Computed values

[ωB97M-V/SMD//B3LYP-D4 with no outer waters] aqueous ligand-exchange step [TaO(OH)₄(H₂O)]⁻ + C₇H₆O₃ = [TaO(C₇H₄O₃)(OH)₂(H₂O)]⁻ + 2 H₂O, ligand, in any protonation state: salicylate (remark: not checked against measurements, and ωB97M-V/SMD's mean absolute error on binding constants is 9.3 log units): log K value for the reaction at 25 °C = 9.8, ΔG°_rxn(25 °C) = -55.7 kJ mol⁻¹
[LC-ωPBE-D3(BJ)/SMD//B3LYP-D4 with no outer waters] the aqueous equilibrium [Hf(OH)4(H2O)2] + C4H4O4 + H2O ⇌ [Hf(C4H2O4)(OH)2(H2O)5], ligand, in any protonation state: maleate (remark: not checked against measurements, and ωB97M-V/SMD's mean absolute error on binding constants is 9.3 log units): log K value for the reaction at 25 °C = 2.0